First-principles data

With rVV10, we obtain for Cr2VS6 [P-31m] a magnetic moment of 0.57 μB/atom. Calculations on HfNb5Au2 [P-4m2] with PET-OMAD-S (machine-learned potential) yield a S-wave velocity of the polycrystalline material of 2.244 km s⁻¹ and a θD^el of 287.8 K. Calculations on ZnRbP [P4/nmm] with DFT-PBEsol (remark: doubtful: the gap is so narrow that the bands may be crossed or inverted) yield a computed Eg^dir of 0.168 eV. With DFT (LDA), we obtain for zinc-blende ZnS [F-43m] a computed Eg^dir of 1.894 eV. Experimentally, ZnS (F-43m) has a band gap of 3.54 eV (sphalerite, 298 K).